Computed values

Task: estimate the rev-vdW-DF2 result for the reaction cyclo[CH(CH2CH3)CH2CH2CH2CH2]* → cyclo[C(CH2CH3)CH2CH2CH2CH2]* + H* on Al-terminated Ni2Al3(10-11).
Answer: transition-state C–H bond length for the bond being broken 1.69 Å, TS imaginary mode frequency with a frozen slab (absolute value) 1157 cm^-1, transition-state net Bader charge of the adsorbate -0.97 e and ΔZPE‡ (forward) -0.21 eV

Task: estimate the rev-vdW-DF2 result for the reaction CHCHCHCHCCH* + O* → CHCHCCHCCH* + OH* on Ir(100).
Answer: transition-state C–H bond length for the bond being broken 1.34 Å, d_TS(H-O), forming bond 1.30 Å, TS imaginary mode frequency with a frozen slab (absolute value) 1441 cm^-1, transition-state net Bader charge of the adsorbate -1.30 e and ΔZPE‡ (forward) -0.16 eV

Q: What does rev-vdW-DF2 give for CH₃C(CH₂)OH* → CH₃C(CH)OH* + H* on Al/Ru-terminated RuAl(110)?
A: The transition-state C–H bond length for the bond being broken is 1.53 Å, the TS imaginary mode frequency with a frozen slab (absolute value) is 778 cm^-1, the transition-state net Bader charge of the adsorbate is -0.79 e and the ΔZPE‡ (forward) is -0.12 eV.

Task: estimate the rev-vdW-DF2 result for the elementary step Rh(acac)3* → Rh(CH₃C(O)CHC(CH₂)O)(acac)2* + H* on Rh(111) with 3.2 C₂H₅ nm⁻² preadsorbed (1.57 nm² cell, acac: acetylacetonate).
Answer: transition-state C–H bond length for the bond being broken 1.43 Å, TS imaginary mode frequency with a frozen slab (absolute value) 761 cm^-1, transition-state net Bader charge of the adsorbate -0.74 e and ΔZPE‡ (forward) -0.15 eV